Calculated properties

crystal	system	method	remark	result
O interstitial defect in amorphous InGaZnO4, cooling rate = 270 K/ps	at a site where it rests at charge 0 as a peroxide ion, with O bonded to Ga at 2.05 Å, and O bonded to Zn at 1.98 Å, In at 2.28 Å, In at 2.29 Å, Fermi level at the conduction band minimum, against ½O2	r2SCAN meta-GGA	a learned potential made the glass; not checked against measurements, and a related check on crystals missed; one site in one model	formation energy (charge 0) 1.05 eV
CF3 adsorbed on Rh(111) with a precoverage of 4.0 CO nm⁻²	surface cell area 1.01 nm²	RPBE//rev-vdW-DF2	the same calculation in rev-vdW-DF2 missed its lab check on clean surfaces	formation energy (against HF(g), CH4(g) and H2(g)) 3.20 eV; change in adsorption energy from the clean surface (positive if weaker) 0.21 eV
COH adsorbed on the Cu (111) facet	-	rev-vdW-DF2	this method missed its lab check	formation energy (against CH4(g), H2O(g) and H2(g)) 2.81 eV
CHCHCHCH(CH)O adsorbed on the Mo (111) facet	-	rev-vdW-DF2	this method missed its lab check	formation energy (against CH4(g), H2O(g) and H2(g)) 3.58 eV